Simulation summary

LaScO$_{3}$(001) [Pnma] on Y$_{3}$Al$_{5}$O$_{12}$(110) [Ia-3d]
functional: r²SCAN+rVV10 with HSE06 band edges
valence offset (film less substrate): 0.43 eV
conduction offset (film less substrate): 0.02 eV

B$_{2}$O$_{3}$(01−11) covered by Cu(111)
functional: r²SCAN+rVV10 with HSE06 band edges
electron barrier: 3.01 eV

YPtSb(110) [F-43m] with a CuGaSe$_{2}$(110) [I-42d] overlayer
functional: r²SCAN+rVV10
work of separation: 1.16 J/m²
shortest distance across: 2.39 Å
interface dipole: 1.09 eV

Pt$_{2}$Si$_{3}$(0001) [P6$_{3}$/mmc]/Cu$_{2}$O(111) [Pn-3m]
functional: r²SCAN+rVV10 with HSE06 band edges
remark: this method failed a lab check: a barrier's change between two metals on one substrate
electron barrier: 1.07 eV
hole barrier: 0.89 eV

LiZnP(110) [F-43m] with a GeTe(100) [Fm-3m] overlayer
functional: r²SCAN+rVV10
work of separation: 0.59 J/m²
shortest distance across: 2.51 Å
interface dipole: 0.29 eV

Rh$_{2}$Sn/GaN(10-10) interface
functional: r²SCAN
interface energy: 1.54 J/m²

Gd$_{2}$O$_{3}$(110) [Ia-3] with a Sb$_{2}$Te$_{2}$Se(0001) [R-3m] overlayer
functional: r²SCAN+rVV10
work of separation: 0.44 J/m²
shortest distance across: 3.08 Å
interface dipole: 0.47 eV

SrHfO3/LaLu0.75Y0.25O3 on BaSn0.75Ge0.25O3(001)
functional: a dielectric-dependent hybrid + spin-orbit coupling
hole barrier from the first layer into the second: -0.836 eV
theoretical first layer's gap: 6.430 eV
theoretical second layer's gap: 6.582 eV